1. formation of 2 NH<sub>2</sub>* from N<sub>2</sub>H<sub>4</sub>* on Mo(110) at a precoverage of 1.8 CH<sub>2</sub>CHCHCH<sub>2</sub> nm⁻², 1.12 nm² cell: RPBE//rev-vdW-DF2 (remark: the layer has a lower arrangement that the search missed) transition-state energy relative to the adsorbed reactant 0.21 eV, activation barrier for the back reaction starting from separately adsorbed products 3.09 eV, ΔΔE_TS (covered − clean, each vs. gas phase) 0.39 eV
2. pristine Cu(100), C atom (bonded to 3 F and C; one of 2 alike) of intact adsorbed hexafluoroacetylacetone (enol), coverage 0.99 per nm²: PBEsol ΔSCF on r2SCAN+rVV10 geometries (remark: its lab check passed, but had no case like this) C 1s BE (vs. E<sub>F</sub>, one-point calibration to experiment) 291.19 eV
3. cyclo[C(CH<sub>2</sub>CH<sub>3</sub>)CH<sub>2</sub>CH<sub>2</sub>CH<sub>2</sub>CH]* on Rh(100): detailed balance with unit sticking on optB88-vdW//rev-vdW-DF2 (remark: the same calculation in rev-vdW-DF2 missed its lab check on binding energies) log10 of the thermal desorption rate constant k<sub>des</sub> in s⁻¹ at 200 °C 0.3, log10 of the thermal desorption rate constant k<sub>des</sub> in s⁻¹ at 300 °C 3.4, log10 of the thermal desorption rate constant k<sub>des</sub> in s⁻¹ at 400 °C 5.5
4. (Ca, Si)-codoped w-AlN with Ca on 16.7% and Si on 16.7% of cation sites, (0001) film at +1% biaxial strain, one quasi-random Al32Ca8Si8N48 cell, lowest unconstrained path found for polarization reversal in 48 formula units: HSE06 on r2SCAN+rVV10 geometries (remark: not checked against measurements) ΔE<sub>sw</sub> (switching barrier) 68.0 meV per formula unit
5. 3C-carborundum (F-43m, #216), complex formed by carbon on the silicon site and a phosphorus dopant on a silicon site, 3C polytype, charge +1, Cs symmetry, local vibrational mode: the 3rd highest of 6, mostly of atoms other than the defect's C and P, in a phonon gap: r2SCAN (remark: its lab check passed, but had no case like this) harmonic wavenumber ν̃ 712 cm-1
6. gaseous In(GeH2CH3)(CH3)2: ωB97X-D3(BJ) molecular dipole moment 0.91 D
7. zinc-blende InP (F-43m), Ag on In's site, net spin 1 μB at charge -1 and 0 μB at charge -2: HSE06 (remark: such values missed their lab check) PL FWHM (0 K, electron capture, initial charge -1) 0.12 eV, free-to-bound emission linewidth at 0 K (hole capture in charge state -2) 0.11 eV
8. N on O's site with added F near the interface of amorphous SiO2 on amorphous InGaZnO4, 6.5 Å into the amorphous InGaZnO4 from interface 1: r2SCAN (remark: one site in one model; includes a wider rearrangement of the stack; a lower state of another sort isn't counted; an unsure charge correction; not checked against measurements) ΔE of the passivation reaction with F<sub>2</sub> molecules as reference, E<sub>F</sub> = midgap of a-InGaZnO<sub>4</sub> (ΔE < 0 exothermic) -2.70 eV, reaction energy for passivating the defect with HF and liberating 1/2 H<sub>2</sub>, Fermi level at the middle of the amorphous InGaZnO<sub>4</sub> band gap (exothermic negative) 0.12 eV
9. Al<sub>3</sub>Ru<sub>2</sub> (I4/mmm, #139), indium diffusing by the vacancy mechanism, on Al's site, paired with a vacancy of Al: r2SCAN (remark: not checked against measurements) binding energy of the solute–vacancy pair (positive values mean binding) 0.26 eV
10. Ta(NtBu)(NEt2)3 adsorbed on chlorinated rutile TiO2(110), with 2.6 terminal Cl and 2.6 bridging Cl per nm², coverage 0.44 per nm², intact: r2SCAN+rVV10 (remark: the gap nearly closes, so it's sensitive to the cell and method) distortion energy of the surface on adsorption 0.15 eV, ΔE<sub>def</sub> of the adsorbate 0.07 eV, interaction energy of the deformed adsorbate and surface -1.73 eV, nonlocal dispersion contribution to the adsorption energy -0.92 eV
11. BN (F-43m), vanadium (V, which isn't a vacancy) on B's site, charge -1, spin 3/2, about C3v symmetry, nucleus: N with 3 B at 1.50 Å and 1 V at 1.85 Å, 1.85 Å from the atom with the most spin: r2SCAN on HSE06 geometries quadrupolar coupling constant C<sub>Q</sub> for nitrogen-14 -3.30 MHz, spin density integrated over the atom's Voronoi cell 0.049 electrons
12. second transition structure along the aqueous pathway for NH<sub>3</sub>-facilitated Si–N scission by water in silicon nitride modeled as a SiH(OH)<sub>2</sub>-NHSiH<sub>3</sub> cluster, 3 further explicit waters, etchant at 1 mol/L, associative path; at this point: H transfer: B3LYP-D4/C-PCM r(Si–N_leaving) 1.891 angstrom, modulus of the imaginary frequency ω<sub>i</sub> 1091 cm-1
13. second intermediate in the aqueous cleavage of the Si-O bond of SiF-O at a corner of the cage Si4O6, whose other corners bear H (a cluster model of SiO2) by water (helped by H3PO4), 3 further explicit waters, etchant at 1 mol/L, associative path; at this point: adduct: B3LYP-D4/C-PCM r(Si–O_leaving) 1.838 angstrom
14. amorphous InGaO_x (In/Ga = 3/1), In atom (bonded to 5 O; 2.65 Å from the defect) at an O vacancy holding one H (charge +1; as H on metal; the missing O was bonded to 3 In and 1 Ga; nearest metals In at 2.0 Å, In at 2.1 Å, Ga at 2.1 Å, In at 2.7 Å and Ga at 3.7 Å): r2SCAN (remark: such values missed their lab check, which had only other elements; a learned potential made the glass; the sign means little, as η is near 1) ¹¹⁵In nuclear quadrupole coupling constant (C_Q) -209 MHz, quadrupolar asymmetry parameter η<sub>Q</sub> 0.91
15. gas-phase conversion of SiCl<sub>4</sub> to PH<sub>2</sub>SiCl<sub>3</sub> via protonolysis by PH<sub>3</sub> with release of HCl: transition-state theory with Eckart tunneling on CCSD(T)//ωB97X-D3(BJ) (remark: the same calculation in ωB97M-V missed its lab check on rates) base-10 logarithm of the limiting high-pressure rate constant k<sub>∞</sub> in cm³ molecule⁻¹ s⁻¹ at 100 °C -38.8, base-10 logarithm of the limiting high-pressure rate constant k<sub>∞</sub> in cm³ molecule⁻¹ s⁻¹ at 200 °C -33.3, base-10 logarithm of the limiting high-pressure rate constant k<sub>∞</sub> in cm³ molecule⁻¹ s⁻¹ at 300 °C -29.6, base-10 logarithm of the limiting high-pressure rate constant k<sub>∞</sub> in cm³ molecule⁻¹ s⁻¹ at 400 °C -27.1
16. SiH<sub>3</sub>N(CH<sub>3</sub>)<sub>2</sub>(ads) → SiH<sub>2</sub>N(CH<sub>3</sub>)<sub>2</sub>(ads) + H(ads) on TaSi<sub>2</sub>(10-12) (Si termination, F precoverage 15.7 nm⁻²), 1.53 nm² cell: rev-vdW-DF2 (remark: this method missed its lab check on clean surfaces' barriers; the layer has a lower arrangement that the search missed; the barrier may be too high, as the path starts above the reactants' lowest state; the surface itself rearranges; counts from the reactant's rearranged layer; the top may be too high, as its layer is in a higher form than the reactant's; the search may have missed a lower arrangement of the layer; may include a further rebuilding of the surface; any barrier to entering the layer is left out) apparent activation energy relative to the gas-phase reactant 0.09 eV